First-principles data

Calculations on interstitial O near the interface of Al2O3 on As-terminated In0.5Ga0.5As(001) (0.2 Å into the In0.5Ga0.5As from interface 1, the upper As-terminated (001) face of In0.5Ga0.5As against Al2O3, bonded to 1 Al + 1 As at charge +2, bonded to 1 Al + 1 As at charge 0) with HSE06 (remark: one site in one model; this method missed its lab check) yield an isotropic As-75 hyperfine coupling constant of the atom with the largest spin density, charge state +1 of 29.2 MHz.